1. SrLiAs (space group No. 62), (0 1 0) facet, slab thickness = 11.2 Å: HSE computed bandgap energy 1.54 eV
2. Co7Nb2 (space group No. 12), (0 0 1) facet, slab thickness = 17.5 Å: PBEsol+DMFT computed bandgap energy 0.00 eV
3. CeLi3Sb2 (space group No. 164): HISS computed bandgap energy 0.35 eV
4. InAu (space group No. 194), (10-10) facet, slab thickness = 7.4 Å: HISS+SOC computed bandgap energy 0.00 eV; vs lab value: bulk InAu (phase not stated): band gap = 0 eV (a metal, no gap)
5. CBiO3 (space group No. 166), 2D form, 2L: HSE06+D3 computed bandgap energy 3.07 eV
6. Ga2Ni2Sr (space group No. 139), (1 0 1) facet, slab thickness = 11.5 Å: r²SCAN computed bandgap energy 0.00 eV
7. Pt4Ti, (001)-oriented slab, thickness: approx. 14 Å, indexing: ordered cell, substitution: Ni for outermost Pt: OFR2 computed bandgap energy 0.00 eV
8. Al3Cr, (0001)-oriented slab, thickness ~9 Å, Zn replacing the outermost Al atoms: HSE12s computed bandgap energy 0.00 eV
9. TiVMoCo (space group P4mm), (110) surface, 4.3 Å film: optB86b-vdW computed bandgap energy 0.00 eV
10. Sr3GeO (space group No. 62), (1 0 0) facet, slab thickness = 3.5 Å: r²SCAN computed bandgap energy 0.17 eV
11. HgZnSe2 (space group Pna21), (100) surface, 7.2 Å film: BLYP+D3 computed bandgap energy 1.30 eV
12. PbCa2Br6 (space group No. 12), 2D form, number of layers: 1: HISS+SOC computed bandgap energy 4.16 eV
13. Na2PdSe2 (space group Cmc21), (100) surface, 3.7 Å film: HISS computed bandgap energy 2.33 eV
14. Rh2CuAl (space group Fm-3m), (110) surface, 6.3 Å film: HSE computed bandgap energy 0.00 eV
15. WLa2N4 (space group No. 70), (0 0 1) facet, slab thickness = 13.1 Å: HSE computed bandgap energy 2.16 eV
16. BaAsF (space group No. 63), (0 0 1) facet, slab thickness = 10.8 Å: HISS+SOC computed bandgap energy 0.00 eV
17. KCsGeF6 (space group No. 5): GGA-PBEsol computed bandgap energy 6.00 eV
18. CdI2-type VBr2 (space group P-3m1), sheet, 4 layers: HISS (remark: not the ground state) computed bandgap energy 5.03 eV
19. Fr3OI (space group No. 194), (10-10) facet, slab thickness = 14.1 Å: HSE computed bandgap energy 2.36 eV
20. PtCoW (space group No. 44): HSE computed bandgap energy 0.00 eV
21. InZnF6 (space group No. 148), (11-20) facet, slab thickness = 5.3 Å: r²SCAN+rVV10+SOC computed bandgap energy 0.00 eV
22. NbPbF6 (space group No. 225), (0 0 1) facet, slab thickness = 8.8 Å: r²SCAN+SOC (remark: doubtful: a missing or small moment may come from starting with too little spin, or none) computed bandgap energy 0.00 eV
23. IrPt4Pd3 (space group I4/mmm), (100) surface, 9.7 Å film: LDA computed bandgap energy 0.00 eV
24. RhPbBaGe2 (space group No. 42): HSE computed bandgap energy 0.00 eV